Computed values

r²SCAN+rVV10 run on C10H13NO3 (P-1) finished: mean Bader charge (C) = 0.39 e, mean Bader charge (H) = 0.08 e, mean Bader charge (O) = -1.19 e, mean Bader charge (N) = -1.34 e
r²SCAN run on PdSi3P4 (I-42m) finished: bulk modulus = 110 GPa
r²SCAN+U+rVV10 run on MnCeBr₆ (#162) finished: mean Bader basin volume (Ce) = 18.8 Å³, mean Bader basin volume (Mn) = 12.1 Å³, mean Bader basin volume (Br) = 38.1 Å³
r²SCAN+rVV10 run on PaLi₂Cs₂Te₄ (#12) finished: calculated band gap = 0.88 eV